DFT results

monoclinic Cu3Sb4 (C2/m, monoclinic) (external pressure of 7.5 GPa) was studied in DFT-PBEsol, where its lattice constant a equals 12.06 Å, its b-axis lattice constant equals 4.081 Å, its unit cell dimension c equals 5.680 Å, its crystal density equals 8.646 g/cm3, its mean nearest-neighbour (NN) spacing equals 2.622 Å and its mean first-shell distance at the Cu site equals 2.703 Å.